Computed values

DFT (PBEsol) predicts that PrNiRhAs2 (space group P4/nmm) (compare: mixture) (remark: 4f moments left out) has a maximum local magnetic moment (PBEsol) of 0.00 μ_B.